First-principles data

At the DFT-r2SCAN level, CePd2Al2 (P4/nmm) (remark: the magnetic order is undecided) shows a net magnetic moment of 0.25 μB per atom.